formula, case, theory, surface energy γ [J/m^2]
D019 WIr3, (0001) face, DFT-PBEsol, 2.96
α′-Ag3In, (211) face, DFT-r2SCAN, 0.85